At the r2SCAN meta-GGA level, Mo3 Ni2 W3 (space group P4mm, No. 99) shows a formation energy per atom of 0.2 eV atom⁻¹.
According to GGA-PBEsol, As1 At3 P2 Sr6 (space group C2/c, No. 15) has a formation energy per atom of -1.4 eV atom⁻¹.
At the r2SCAN meta-GGA level, As1 Ca1 Pt2 (space group I4̄2d, No. 122) shows a formation energy per atom of -0.6 eV atom⁻¹.
At the MACE-MPA-0 (machine-learned potential) level, Ir4 N1 (space group Pm3̄m, No. 221) shows a formation energy per atom of 0.7 eV atom⁻¹.
According to SevenNet-0 (machine-learned potential), Co4 Mn3 Pt1 (space group P4̄m2, No. 115) has a formation energy per atom of -0.1 eV atom⁻¹.
According to GGA-PBEsol, Cd4 Hg1 Te6 Zn1 (space group P3m1, No. 156) has a formation energy per atom of -0.3 eV atom⁻¹.
According to r2SCAN meta-GGA, Al3 B2 In2 Sb7 (space group R3m, No. 160) has a formation energy per atom of 0.1 eV atom⁻¹.
At the HSE06 hybrid DFT level, Cu6 Nb1 P1 S8 (space group P4̄m2, No. 115) shows a formation energy per atom of -0.5 eV atom⁻¹.
According to BEEF-vdW, Ag3 Au1 Ba2 Pb4 (space group P4̄m2, No. 115) has a formation energy per atom of -0.3 eV atom⁻¹.
At the DFT-LDA level, Br4 Mo1 O1 (space group I4, No. 79) shows a formation energy per atom of -1.5 eV atom⁻¹.
According to DFT-LDA, Al2 In1 N7 Sc4 (space group R3̄m, No. 166) (remark: doubtful: it includes the strain energy of another functional's geometry) has a formation energy per atom of -1.9 eV atom⁻¹.
According to SevenNet-0 (machine-learned potential), In2 Pt1 (space group I4/mcm, No. 140) has a formation energy per atom of -0.4 eV atom⁻¹.
At the GGA-PBEsol level, MgCu2Zn3O6 (space group P31m) shows a formation energy per atom of -1.3 eV atom⁻¹.
According to rev-vdW-DF2, As2 Ba1 Cl8 (space group C2/m, No. 12) has a formation energy per atom of -1.2 eV atom⁻¹.
According to SevenNet-l3i5 (machine-learned potential), Pb3Cd2S5 (space group C2/m) has a formation energy per atom of -0.5 eV atom⁻¹.
According to HSE06 hybrid DFT, Au1 Ba4 Rh1 (space group C2/m, No. 12) has a formation energy per atom of -0.4 eV atom⁻¹.
According to GGA-PBEsol, As1 Ba4 Se3 (space group Pm3̄m, No. 221) has a formation energy per atom of -1.7 eV atom⁻¹.
According to SCAN+rVV10, Co3 Pt5 (space group P4/mmm, No. 123) has a formation energy per atom of -0.2 eV atom⁻¹.
According to GAM, La2 O2 Ta2 Ti1 Zn1 (space group P4̄m2, No. 115) has a formation energy per atom of -0.2 eV atom⁻¹.
When SiC (P63mc) is measured, the formation enthalpy is -66.6 kJ/mol (4H). At the r2SCAN meta-GGA level, 4H-SiC (space group P63mc) (started as P63mc) shows a formation energy per atom of -0.4 eV atom⁻¹.
According to GGA-PBEsol, Al3 Au4 La1 (space group P4/mmm, No. 123) has a formation energy per atom of -0.6 eV atom⁻¹.
At the OFR2 level, Cu2 Ti3 W1 (space group P4/mmm, No. 123) shows a formation energy per atom of 0.0 eV atom⁻¹.
At the vdW-DF level, Ag5 F4 H1 (space group R3̄m, No. 166) (remark: doubtful: it includes the strain energy of another functional's geometry) shows a formation energy per atom of -0.9 eV atom⁻¹.
At the HSE06 hybrid DFT level, LaCdIn5 (space group P4/mmm) shows a formation energy per atom of -0.3 eV atom⁻¹.
At the HSE06 hybrid DFT level, Hg4 S1 Se1 (space group R3̄m, No. 166) (remark: doubtful: it includes the strain energy of another functional's geometry) shows a formation energy per atom of 0.0 eV atom⁻¹.
At the optPBE-vdW level, Co1 Cu1 Mg2 O6 (space group R3, No. 146) (remark: doubtful: it includes the strain energy of another functional's geometry) shows a formation energy per atom of -1.6 eV atom⁻¹.
According to WC, Cu2 Ge4 V1 Zr1 (space group P4mm, No. 99) (remark: doubtful: it includes the strain energy of another functional's geometry) has a formation energy per atom of -0.4 eV atom⁻¹.
At the r2SCAN meta-GGA level, Fe1 Hg5 Zr6 (space group Immm, No. 71) shows a formation energy per atom of -0.1 eV atom⁻¹.
At the SCAN level, Ge1 Mn1 V1 W1 (space group F4̄3m, No. 216) (remark: not the ground state; doubtful) shows a formation energy per atom of 0.1 eV atom⁻¹.
At the r2SCAN meta-GGA level, Sn2BAs (space group Cmcm) shows a formation energy per atom of 0.4 eV atom⁻¹.
According to PET-OMat-S (machine-learned potential), Hf2Mo2C3 (space group R-3m) has a formation energy per atom of -0.3 eV atom⁻¹.
According to r2SCAN meta-GGA, MoNi2Ga (space group P4/mmm) has a formation energy per atom of -0.2 eV atom⁻¹.